Formula & Case & Method & Result \\
\hline
gaseous TiOBr & name: bromooxotitanium & ωB97M-V without VV10//ωB97X-D3(BJ) & dipole moment 4.23 D \\
an isolated pair of neutral N and Y atoms & lowest electronic state found, positive if the Y end is positive & scalar-relativistic r2SCAN & μ(R = 0.15 Å) 0.70 D; μ(R = 0.2 Å) 0.60 D; μ(R = 0.25 Å) 0.33 D; μ(R = 0.3 Å) -0.03 D; μ(R = 0.35 Å) -0.13 D; μ(R = 0.4 Å) 0.31 D \\